Computed values

* Br2HLa (P63/mmc), isolated sheet, 2 layers: rev-vdW-DF2 theoretical band gap 3.73 eV
* Sc2RuCo (Fm-3m), (110) surface, 6.6 Å film: HSE12s theoretical band gap 0.00 eV